{"formula": "L12 PtCu₃", "xc": "WC", "electronic density of states near the Fermi level (within about 0.4 eV) [states/eV per atom]": 0.455}
{"formula": "Cu3NiAl4", "sg": "P4/mmm", "xc": "MS-B86bl", "electronic density of states near the Fermi level (within about 0.4 eV) [states/eV per atom]": 0.239}
{"formula": "orthorhombic TaSi₃C₄", "sg": "Amm2, No. 38", "case": "neutral missing Si atom (site 1 of 2), 32-atom cell", "xc": "SOGGA", "electronic density of states near the Fermi level (within about 0.4 eV) [states/eV per atom]": 0.106}
{"formula": "monoclinic ScBiS₂ (scandium bismuth sulfide)", "sg": "C2/c, No. 15", "xc": "HSE06", "electronic density of states near the Fermi level (within about 0.4 eV) [states/eV per atom]": 0.122}
{"formula": "hexagonal TiCrC₂ (titanium chromium carbide)", "sg": "P6₃/mmc, No. 194", "case": "neutral missing Cr atom, 32-atom cell", "xc": "PBEsol", "electronic density of states near the Fermi level (within about 0.4 eV) [states/eV per atom]": 0.415}
{"formula": "hexagonal intermetallic YPd₂Al", "sg": "P6₃/mmc, No. 194", "xc": "r²SCAN", "electronic density of states near the Fermi level (within about 0.4 eV) [states/eV per atom]": 0.525}
{"formula": "tetragonal intermetallic Sr₂PtZn₃Ga₄", "sg": "P4̄m2, No. 115", "case": "neutral missing Ga atom (site 3 of 3), 30-atom cell", "xc": "BEEF-vdW", "electronic density of states near the Fermi level (within about 0.4 eV) [states/eV per atom]": 0.440}
{"formula": "Mg9InGa2", "sg": "P4/mmm", "xc": "r2SCAN+D3(BJ)-ATM", "electronic density of states near the Fermi level (within about 0.4 eV) [states/eV per atom]": 0.368}
{"formula": "monoclinic intermetallic Zr₃Sc₅Pb₈", "sg": "Cm, No. 8", "xc": "PBEsol", "electronic density of states near the Fermi level (within about 0.4 eV) [states/eV per atom]": 0.611, "ΔH_mix relative to ScPb (Pnma) and ZrPb (Pnma) [meV/atom]": -0.910}
{"formula": "A15 Nb3Ge", "sg": "Pm-3n", "case": "Sn substituting for Ge, 1 in 8", "xc": "PBEsol", "electronic density of states near the Fermi level (within about 0.4 eV) [states/eV per atom]": 1.093}
{"formula": "Hf3Zr3C2N4", "sg": "P3m1", "case": "P substituting for C (next to 6 Zr), 1 in 6", "xc": "HSE06", "electronic density of states near the Fermi level (within about 0.4 eV) [states/eV per atom]": 0.226}
{"formula": "full-Heusler MnFe₂Si", "xc": "HSE06", "remark": "doubtful: the result may owe much to the strain of another method's geometry", "electronic density of states near the Fermi level (within about 0.4 eV) [states/eV per atom]": 0.617, "spin polarisation near the Fermi level [%]": -51.13, "largest single-site spin moment (m_max) [μ_B]": 2.945}
{"formula": "monoclinic intermetallic Y₂Rh₃Sn₅", "sg": "P2₁, No. 4", "case": "Cd-on-Sn substitution (site 5 of 5), 1 in 20", "xc": "r²SCAN", "electronic density of states near the Fermi level (within about 0.4 eV) [states/eV per atom]": 0.431}
{"formula": "trigonal HfTiTe₄ (hafnium titanium telluride)", "sg": "P3̄m1, No. 164", "case": "neutral missing Hf atom, 36-atom cell", "xc": "rev-vdW-DF2", "electronic density of states near the Fermi level (within about 0.4 eV) [states/eV per atom]": 0.568}
{"formula": "orthorhombic intermetallic SrMgAu", "sg": "Pnma, No. 62", "xc": "BEEF-vdW", "electronic density of states near the Fermi level (within about 0.4 eV) [states/eV per atom]": 0.541}
{"formula": "monoclinic W₂GeSi₃", "sg": "P2₁/m, No. 11", "case": "As-on-Ge substitution, 1 in 4", "xc": "r²SCAN", "electronic density of states near the Fermi level (within about 0.4 eV) [states/eV per atom]": 0.168}
{"formula": "D03 Fe3Ga", "sg": "Fm-3m", "case": "In substituting for Fe (next to 4 Fe and 4 Ga), 1 in 24", "xc": "r²SCAN", "electronic density of states near the Fermi level (within about 0.4 eV) [states/eV per atom]": 0.664, "spin polarisation near the Fermi level [%]": -50.37, "net spin magnetization integrated over the cell [μ_B]": 58.6, "largest single-site spin moment (m_max) [μ_B]": 2.742}
{"formula": "tetragonal intermetallic MgZnGa₆", "sg": "P4/mmm, No. 123", "case": "neutral missing Mg atom, 32-atom cell", "xc": "LDA+SOC", "electronic density of states near the Fermi level (within about 0.4 eV) [states/eV per atom]": 0.371}
{"formula": "keithconnite (Pd₂₀Te₇)", "case": "Mn-on-Pd substitution (site 3 of 4), 1 in 20", "xc": "HSE03", "electronic density of states near the Fermi level (within about 0.4 eV) [states/eV per atom]": 0.358, "spin polarisation near the Fermi level [%]": -1.59, "net spin magnetization integrated over the cell [μ_B]": 4.676, "largest single-site spin moment (m_max) [μ_B]": 4.533}
{"formula": "TiRh2Si", "sg": "I4/mmm", "case": "neutral Ti-on-Si antisite, 32-atom cell", "xc": "HSE06", "electronic density of states near the Fermi level (within about 0.4 eV) [states/eV per atom]": 0.267}
{"formula": "trigonal Y₃PdZn₃Ge₂ (yttrium palladium zinc germanide)", "sg": "P31m, No. 157", "xc": "mBEEF", "electronic density of states near the Fermi level (within about 0.4 eV) [states/eV per atom]": 0.363}
{"formula": "cubic intermetallic Rh₇Sn", "sg": "Fm3̄m, No. 225", "case": "Sb-on-Sn substitution, 1 in 4", "xc": "r2SCAN+SOC", "electronic density of states near the Fermi level (within about 0.4 eV) [states/eV per atom]": 1.046}
{"formula": "trigonal NbW₃Se₆Te₂", "sg": "P3m1, No. 156", "case": "Sb-on-Te substitution (site 1 of 2), 1 in 8", "xc": "HSE06", "electronic density of states near the Fermi level (within about 0.4 eV) [states/eV per atom]": 0.277}
{"formula": "orthorhombic Sr₂MgRh₄As₃ (strontium magnesium rhodium arsenide)", "sg": "C222, No. 21", "case": "Au-on-Rh substitution (site 2 of 3), 1 in 12", "xc": "r2SCAN+SOC", "electronic density of states near the Fermi level (within about 0.4 eV) [states/eV per atom]": 0.554}
{"formula": "Ni5Au", "sg": "Cmmm", "xc": "r²SCAN", "electronic density of states near the Fermi level (within about 0.4 eV) [states/eV per atom]": 1.111, "spin polarisation near the Fermi level [%]": -72.91, "largest single-site spin moment (m_max) [μ_B]": 0.786}
{"formula": "tetragonal intermetallic NbPt₉Zn₂", "sg": "P4/mmm, No. 123", "xc": "HSE06", "electronic density of states near the Fermi level (within about 0.4 eV) [states/eV per atom]": 0.479}
{"formula": "CaZnGe", "sg": "P31m", "case": "neutral Ca-on-Ge antisite (3-fold site), 27-atom cell", "xc": "PBEsol", "electronic density of states near the Fermi level (within about 0.4 eV) [states/eV per atom]": 0.312}
{"formula": "trigonal InGaNAs", "sg": "P3m1, No. 156", "case": "Cd-on-In substitution, 1 in 9", "xc": "PBEsol", "electronic density of states near the Fermi level (within about 0.4 eV) [states/eV per atom]": 0.121}
{"formula": "tetragonal La₂Ni₄AgP₃ (lanthanum nickel silver phosphide)", "sg": "P4̄m2, No. 115", "case": "neutral Ni self-interstitial, 30-atom cell", "xc": "BLYP", "electronic density of states near the Fermi level (within about 0.4 eV) [states/eV per atom]": 0.534}
{"formula": "monoclinic MgHfZr₃N₅ (magnesium hafnium zirconium nitride)", "sg": "Cm, No. 8", "xc": "r²SCAN", "electronic density of states near the Fermi level (within about 0.4 eV) [states/eV per atom]": 0.212, "ΔH_mix relative to MgHf₄N₅ (I4/m) and MgZr₄N₅ (I4/m) [meV/atom]": -1.372}
{"formula": "monoclinic intermetallic In₅Ga₂Sn₄", "sg": "C2/m, No. 12", "case": "neutral missing Sn atom (8-fold site), 33-atom cell", "xc": "SOGGA", "electronic density of states near the Fermi level (within about 0.4 eV) [states/eV per atom]": 0.482}
{"formula": "InYGa", "sg": "P-62m", "xc": "WC", "electronic density of states near the Fermi level (within about 0.4 eV) [states/eV per atom]": 0.562}